Computed values

We ran rev-vdW-DF2 on SOCl2 adsorbed on bare Cu(111) (coverage 1.14 per nm², reacted: split into SO (on Cu) and 2 × Cl (on Cu), 2 S-Cl bonds opened) and found that its minimum S-Cu distance between adsorbate S and surface Cu is 2.25 Å.